Calculated properties

We ran PBE+D3(BJ) on a neutral Sb vacancy (V_Sb) (next to 3 Ga and 1 In) in trigonal In2GaSb3 (P3m1, trigonal) (24-atom cell) (remark: doubtful) and found that its N(E) within ~0.4 eV of E_F is 0.170 states/eV per atom.